First-principles data

LuGaF6 (R-3) by r2SCAN (remark: doubtful: two programs disagree under PBEsol) => mean distance to the nearest neighbour 1.926 Å, lattice constant a 5.290 Å, lattice constant c 14.07 Å
HfTiRh6In4 (Amm2), under biaxial strain of +2% in the (001) plane, other dimensions fixed by r2SCAN => mean distance to the nearest neighbour 2.736 Å, shortest distance from Rh to its first shell of neighbours 2.694 Å, longest distance from Rh to its first shell of neighbours 3.516 Å
NiPd2CuSn4 (C2/m), +2.4% axial strain along [001] at fixed cross-section by r2SCAN => mean distance to the nearest neighbour 2.619 Å, shortest distance from Pd to its first shell of neighbours 2.612 Å, longest distance from Pd to its first shell of neighbours 2.779 Å
GeHf4C4Sn (I-4), cell parameters taken from GeTa4C4Sn by r2SCAN => mean distance to the nearest neighbour 2.142 Å, mean distance from the Hf site to its 3 nearest neighbours 2.109 Å
BaRuN3 (Cmcm), cell parameters taken from CaRuN3 by r2SCAN => mean distance to the nearest neighbour 1.729 Å, mean distance from the Ba site to its 2 nearest neighbours 2.532 Å
Mg2Mn2S3Se (R3m), on the lattice of Mg2Cd2S3Se by HSE06 => mean distance to the nearest neighbour 2.505 Å, mean distance from the Mn site to its 4 nearest neighbours 2.534 Å
CdZn5Se2Te4 (P3m1), cell parameters taken from MgZn5Se2Te4 by r2SCAN => mean distance to the nearest neighbour 2.570 Å, mean distance from the Cd site to its 4 nearest neighbours 2.763 Å
CoNiV2Sb4 (P-3m1), +1.5% biaxial strain in the (0001) plane, other dimensions held by r2SCAN => mean distance to the nearest neighbour 2.612 Å, shortest distance from Ni to its first shell of neighbours 2.594 Å, longest distance from Ni to its first shell of neighbours 2.594 Å
LuYAsSb (R3m), on the lattice of LaYAsSb by r2SCAN => mean distance to the nearest neighbour 3.055 Å, mean distance from the Lu site to its 6 nearest neighbours 3.076 Å
Ca3WO6 (P21/c), under biaxial strain of +1.5% in the (100) plane, other dimensions fixed by HSE06 => mean distance to the nearest neighbour 2.051 Å, shortest distance from W to its first shell of neighbours 1.917 Å, longest distance from W to its first shell of neighbours 1.938 Å
Ta2O5 (P-1), cell parameters taken from V2O5 by HSE06+D3 => mean distance to the nearest neighbour 1.826 Å, mean distance from the Ta site to its 4 nearest neighbours 1.850 Å
ThCr2Si2-type BaRu2As2 (I4/mmm), on the lattice of BaMn2As2 by PBEsol => mean distance to the nearest neighbour 2.612 Å, mean distance from the Ru site to its 4 nearest neighbours 2.408 Å
Zr2NbSi2 (P4/mbm), -3.6% axial strain along [110] at fixed cross-section by r2SCAN => mean distance to the nearest neighbour 2.551 Å, shortest distance from Zr to its first shell of neighbours 2.650 Å, longest distance from Zr to its first shell of neighbours 2.799 Å
Sc2PSe (Pmmn), under biaxial strain of +1.5% in the (001) plane, other dimensions fixed by r2SCAN => mean distance to the nearest neighbour 2.637 Å, shortest distance from P to its first shell of neighbours 2.592 Å, longest distance from P to its first shell of neighbours 2.725 Å
Ag2GeS2Te (Imm2), shear strain of +3% between the [001] and [100] directions by HSE06 => mean distance to the nearest neighbour 2.386 Å, shortest distance from Te to its first shell of neighbours 2.648 Å, longest distance from Te to its first shell of neighbours 2.854 Å
Ti3ZrIn2C2 (P-3m1), cell parameters taken from Hf3ZrIn2C2 by r2SCAN => mean distance to the nearest neighbour 2.459 Å, mean distance from the Ti site to its 3 nearest neighbours 2.200 Å
Mn4CuC2As (P-6m2), cell parameters taken from Mn4AuC2As by r2SCAN => mean distance to the nearest neighbour 2.174 Å, mean distance from the Cu site to its 12 nearest neighbours 2.835 Å
ScMn2B6 (Immm), cell parameters taken from YMn2B6 by r2SCAN => mean distance to the nearest neighbour 1.914 Å, mean distance from the Sc site to its 26 nearest neighbours 3.003 Å
TlZnSbBr6 (P312), cell parameters taken from TlCdSbBr6 by PBEsol => mean distance to the nearest neighbour 2.731 Å, mean distance from the Zn site to its 6 nearest neighbours 2.631 Å
SrMg6Al2 (P4/mmm), under biaxial strain of +1.5% in the (001) plane, other dimensions fixed by r2SCAN => mean distance to the nearest neighbour 2.958 Å, shortest distance from Sr to its first shell of neighbours 3.560 Å, longest distance from Sr to its first shell of neighbours 3.764 Å
Hf3FeIr2 (P4/mmm), under biaxial strain of +2.4% in the (001) plane, other dimensions fixed by r2SCAN => mean distance to the nearest neighbour 2.817 Å, shortest distance from Hf to its first shell of neighbours 2.803 Å, longest distance from Hf to its first shell of neighbours 3.306 Å
LaAsO3 (R3m), cell parameters taken from LuAsO3 by HSE06 => mean distance to the nearest neighbour 1.830 Å, mean distance from the La site to its 6 nearest neighbours 2.296 Å
NaSnBi (P63mc), on the lattice of NaSnSb by r2SCAN => mean distance to the nearest neighbour 3.054 Å, mean distance from the Bi site to its 3 nearest neighbours 2.939 Å
Pd6Se (R-3m), +2% axial strain along [1-100] at fixed cross-section by r2SCAN => mean distance to the nearest neighbour 2.627 Å, shortest distance from Pd to its first shell of neighbours 2.555 Å, longest distance from Pd to its first shell of neighbours 3.207 Å